First-principles data

Within r2SCAN, B at an Ti site in a-Ti₃₅Al₁₅N₅₀ (arithmetic mean over sites) (remark: not checked against measurements; a learned potential made the glass; some hops don't start from their lowest state; only 2 sites gave a value; sites were chosen for an easy hop of the host's atom) is found to have a migration barrier into a neighboring Ti vacancy of 0.84 eV. Pt at an Ti site in a-Ti₃₈B₂₅N₃₇ (arithmetic mean over sites) was studied in RPBE on r2SCAN geometries (remark: not checked against measurements; a learned potential made the glass; sites were chosen for an easy hop of the host's atom), where its migration barrier into a neighboring Ti vacancy equals 0.84 eV. Within PBEsol on r2SCAN geometries, Ge at an Ti site in a-Ti₃₈B₂₅N₃₇ (arithmetic mean over sites) (remark: not checked against measurements; a learned potential made the glass; other atoms move most in some hops; some hops don't start from their lowest state; sites were chosen for an easy hop of the host's atom) is found to have a migration barrier into a neighboring Ti vacancy of 0.48 eV and a vacancy-assisted diffusion activation energy measured from the Ti self-diffusion value (difference of migration barriers, less the binding to the vacancy) of -0.79 eV. Sb on Ti's site in amorphous Ti38B25N37 (mean over sites) was studied in RPBE on r2SCAN geometries (remark: not checked against measurements; a learned potential made the glass; sites were chosen for an easy hop of the host's atom), where its migration barrier into a neighboring Ti vacancy equals 0.83 eV. Within PBEsol on r2SCAN geometries, Bi on Ti's site in amorphous Ti42Si8N50 (mean over sites) (remark: not checked against measurements; a learned potential made the glass; some hops don't start from their lowest state; sites were chosen for an easy hop of the host's atom) is found to have a migration barrier into a neighboring Ti vacancy of 0.38 eV.